Task: estimate the r²SCAN result for a (0 1 0)-oriented surface of AgCd2GaSe4 (space group Cm) (6.3 Å film).
Answer: electron affinity (EA) 3.96 eV

Q: What does GGA-PBEsol give for a (0 0 1)-oriented surface of Cs2Po5 (space group C2/m) (5.3 Å film)?
A: The electron affinity (EA) is 2.60 eV.

Task: estimate the vdW-DF-cx result for a (11-20)-oriented surface of KHBr2 (space group P63/mmc) (5.1 Å film).
Answer: electron affinity (EA) 1.37 eV

Task: estimate the PBEsol+D3(BJ) result for the (11-20) surface of BeCdSSe (space group P3m1) (13.3 Å film).
Answer: electron affinity (EA) 3.73 eV